Calculated properties

Task: estimate the r2SCAN+rVV10 result for IrSr<sub>2</sub>P (Amm2).
Answer: shortest Ir–P bond length 2.32 Å, shortest Sr–P bond length 2.99 Å and shortest Sr–Ir bond length 3.00 Å

Task: estimate the r2SCAN+rVV10 result for BeSO4·4H2O (I-4c2).
Answer: shortest H–O bond length 0.99 Å, shortest S–O bond length 1.48 Å and shortest Be–O bond length 1.61 Å

Q: What does r2SCAN give for Bi<sub>2</sub>AsO<sub>6</sub>H (Cm)?
A: The shortest H–O bond length is 0.97 Å, the shortest As–O bond length is 1.71 Å and the shortest Bi–O bond length is 2.21 Å.

Task: estimate the r2SCAN+U+rVV10 result for NaTlFeBr5 (C2/c).
Answer: shortest Fe–Br bond length 2.36 Å, shortest Na–Br bond length 2.68 Å and shortest Tl–Br bond length 2.99 Å

Task: estimate the r2SCAN result for AlMn<sub>3</sub>Mg<sub>2</sub>S<sub>8</sub> (C2/m).
Answer: shortest Mn–S bond length 2.35 Å, shortest Al–S bond length 2.39 Å and shortest Mg–S bond length 2.42 Å

Task: estimate the r2SCAN result for Al<sub>2</sub>CrV<sub>3</sub>C<sub>2</sub> (P3m1).
Answer: shortest Cr–C bond length 1.98 Å, shortest V–C bond length 2.01 Å, shortest Cr–Al bond length 2.71 Å and shortest V–Al bond length 2.72 Å

Q: What does r2SCAN give for Y<sub>2</sub>Te<sub>4</sub>SO<sub>14</sub> (P-1)?
A: The shortest S–O bond length is 1.47 Å, the shortest Te–O bond length is 1.84 Å and the shortest Y–O bond length is 2.16 Å.

Q: What does r2SCAN+rVV10 give for Cs<sub>3</sub>SbO<sub>3</sub> (P2<sub>1</sub>3)?
A: The shortest Sb–O bond length is 1.94 Å and the shortest Cs–O bond length is 2.86 Å.

Task: estimate the r2SCAN result for CuYSrS<sub>3</sub> (Cmcm).
Answer: shortest Cu–S bond length 2.32 Å, shortest Y–S bond length 2.74 Å and shortest Sr–S bond length 2.99 Å

Q: What does r2SCAN give for MgSc<sub>2</sub> (C2/m)?
A: The closest Sc–Sc contact distance is 3.17 Å and the closest Mg–Mg contact distance is 3.22 Å.

Q: What does r2SCAN+rVV10 give for C<sub>18</sub>H<sub>13</sub>BrSe (P-1)?
A: The shortest C–H bond length is 1.08 Å, the closest C–C contact distance is 1.37 Å, the shortest C–Br bond length is 1.91 Å and the shortest C–Se bond length is 1.93 Å.

Task: estimate the r2SCAN result for CrPd12Te3 (P4/mmm).
Answer: shortest Cr–Pd bond length 2.77 Å, closest Pd–Pd contact distance 2.77 Å and shortest Pd–Te bond length 2.78 Å

Q: What does r2SCAN+rVV10 give for InLi<sub>2</sub>SbBr<sub>6</sub> (R-3)?
A: The shortest Li–Br bond length is 2.71 Å, the shortest Sb–Br bond length is 2.81 Å and the shortest In–Br bond length is 3.23 Å.

Task: estimate the r2SCAN+rVV10 result for C<sub>20</sub>H<sub>12</sub>ClO<sub>2</sub>PS (P-1).
Answer: shortest C–H bond length 1.08 Å, shortest C–O bond length 1.36 Å, closest C–C contact distance 1.37 Å, shortest P–O bond length 1.65 Å, shortest C–S bond length 1.77 Å and shortest P–Cl bond length 2.14 Å

Task: estimate the r2SCAN+U result for Tl2CaNiF6 (Fm-3m).
Answer: shortest Ni–F bond length 2.02 Å, shortest Ca–F bond length 2.24 Å and shortest Tl–F bond length 3.01 Å

Q: What does r2SCAN+rVV10 give for Cs2RbAg3Sb2 (R-3m)?
A: The shortest Ag–Sb bond length is 2.70 Å, the shortest Cs–Sb bond length is 3.74 Å and the shortest Cs–Rb bond length is 4.22 Å.

Task: estimate the r2SCAN result for Zr<sub>3</sub>Sc<sub>6</sub>Y (P2<sub>1</sub>/m).
Answer: shortest Sc–Zr bond length 3.02 Å, closest Sc–Sc contact distance 3.13 Å, shortest Y–Sc bond length 3.14 Å and closest Zr–Zr contact distance 3.17 Å

Task: estimate the r2SCAN result for Ta3GeC (Cmcm).
Answer: shortest Ta–C bond length 2.14 Å and shortest Ta–Ge bond length 2.62 Å

Task: estimate the r2SCAN result for Ga<sub>4</sub>YSr (I-4m2).
Answer: closest Ga–Ga contact distance 2.42 Å, shortest Y–Ga bond length 3.25 Å and shortest Sr–Ga bond length 3.28 Å

Task: estimate the r2SCAN result for Li2Ti2CoRhSi2 (P-4m2).
Answer: shortest Li–Ti bond length 2.48 Å, shortest Ti–Co bond length 2.48 Å, shortest Li–Si bond length 2.50 Å and shortest Rh–Si bond length 2.55 Å

Q: What does r2SCAN give for PtGe2 (P21/c)?
A: The shortest Pt–Ge bond length is 2.49 Å.

Task: estimate the r2SCAN+rVV10 result for C<sub>16</sub>H<sub>19</sub>BrO<sub>3</sub> (P-1).
Answer: shortest C–H bond length 1.08 Å, shortest C–O bond length 1.21 Å, closest C–C contact distance 1.39 Å and shortest C–Br bond length 1.90 Å

Q: What does r2SCAN give for HfSc<sub>3</sub>P<sub>4</sub> (Cmmm)?
A: The shortest Hf–P bond length is 2.63 Å and the shortest Sc–P bond length is 2.64 Å.

Q: What does r2SCAN+U give for rutile nickel difluoride?
A: The shortest Ni–F bond length is 2.00 Å.